First-principles data

With DFT-LDA, we obtain for the monoclinic MgCu₂SiSe₃Te(010) surface (space group No. 8) (8.2 Å thick layer) a calculated electronic band gap of 1.5 eV. Calculations on hexagonal Sc₃IrRh₂Sn₃ (space group No. 189) with DFT (PBEsol) yield a calculated electronic band gap of 0.0 eV. With HISS+SOC, we obtain for orthorhombic ScTaO₄ (space group No. 31) a calculated electronic band gap of 6.7 eV. Calculations on the orthorhombic FeCo₅Ga₆(001) surface (space group No. 71) (18.1 Å thick layer) with HISS yield a calculated electronic band gap of 0.0 eV. With DFT (PBEsol), we obtain for the (110) surface of NbW3 (space group Fm-3m) (4.5 Å film) a calculated electronic band gap of 0.0 eV. Calculations on the monoclinic SrZnSn₂(010) surface (space group No. 11) (6.8 Å thick layer) with HISS yield a calculated electronic band gap of 0.0 eV. Calculations on the orthorhombic RbC(010) surface (space group No. 62) (11.7 Å thick layer) with HISS+SOC yield a calculated electronic band gap of 3.7 eV. Calculations on the orthorhombic NbAu₂(001) surface (space group No. 63) (7.2 Å thick layer) with HSE06 hybrid DFT yield a calculated electronic band gap of 0.0 eV. With r2SCAN meta-GGA, we obtain for the orthorhombic Co₃Pt₃Ni₂(100) surface (space group No. 71) (7.3 Å thick layer) a calculated electronic band gap of 0.0 eV. Calculations on tetragonal IrIn₂ (space group No. 140) with HSE06 hybrid DFT yield a calculated electronic band gap of 0.0 eV. With PBE0@PBE, we obtain for rock salt PbTe (space group No. 225) a calculated electronic band gap of 1.7 eV. Experiment gives it a band gap of 0.31 eV (rock salt, 300 K). Calculations on the (101) surface of Ta5Rh4Pd (space group P4/mmm) (5.6 Å film) with r2SCAN meta-GGA yield a calculated electronic band gap of 0.0 eV. With HSE06 hybrid DFT, we obtain for a (001) film of Ca4Sn2N (about 7 Å thick (on the ordered crystal's own axes), with Cd for the outermost Ca) a calculated electronic band gap of 0.0 eV. Calculations on the (010) surface of Ta5Pt (space group Cmmm) (13.5 Å film) with r²SCAN+D3(BJ)-ATM yield a calculated electronic band gap of 0.0 eV. With DFT (PBEsol), we obtain for the hexagonal ordered Si₀.₅Sn₀.₅(11-20) surface (space group No. 186) (6.3-Å-thick slab passivated with hydrogen) a calculated electronic band gap of 1.9 eV. Calculations on the orthorhombic YWN₃(001) surface (space group No. 63) (12.0 Å thick layer) with DFT (PBEsol) yield a calculated electronic band gap of 1.6 eV.